First-principles data

When a Ga atom (bonded to 6 O; 3.30 Å from the defect) at interstitial H (charge -1; as H on metal; nearest metals Ga at 1.6 Å, Ga at 1.6 Å, Ga at 2.5 Å, Ga at 3.1 Å and Ga at 3.3 Å) in amorphous In-Ga-Zn oxide (In:Ga:Zn = 1:4:1) is calculated with r²SCAN (remark: not checked against measurements; a learned potential made the glass; usually not the lowest form at this charge; includes a lasting rearrangement of the glass; without the cell's charged background, about 0.2 eV higher per unit of positive charge; with the core hole its sign may differ), the Ga 1s XPS binding energy shift (initial-state approximation) referenced to the mean of all Ga sites in the defect-free film is -0.75 eV and the initial-state contribution to the Ga 1s binding energy shift, referenced to the same atom with no defect present is -0.14 eV.

We ran r2SCAN+rVV10 on the etch step (*O)2SiF2 + COF2(g) → (*O)SiF3 + *OCOF (COF2 breaking the Si-O back bond; once the site has reacted with 1 HF) on SiO₂ (amorphous, F coverage 4.1 nm⁻²) (central Si with r(Si–F) = 1.56, 1.57 Å and r(Si–O) = 1.60, 1.60 Å before reaction, scissile bond 1.60 Å, A_cell = 1.45 nm²) (remark: one patch of a glass that a learned potential made; one site of one small amorphous model; the surface is metastable, as it has a lower form) and found that its length of the newly formed Si–F bond in the product is 1.56 Å and its length of the newly formed O–C bond in the product is 1.34 Å.

We ran r2SCAN+rVV10 on the band of the less bonded S-H stretch of hydrogen-bonded SH2 bonded to Zn (2 modes per cell) at the reacting site before the step S-H* + MoO2Cl2 → S-MoO2Cl* + HCl on zinc-blende ZnS(110), with one H2S for each top Zn, a third of them split into SH and H (1.2 nm² cell) and found that its min. harmonic freq. in the band is 2444 cm-1 and its position of the band's highest-lying mode in the harmonic approximation is 2451 cm-1.

When one Zr atom on free-standing monolayer 1T-ZrS2 with one S vacancy in the upper face is calculated with RPBE on r2SCAN+rVV10 geometries (remark: not checked against measurements), the out-of-plane migration barrier through the layer, starting at the deepest site is 2.05 eV.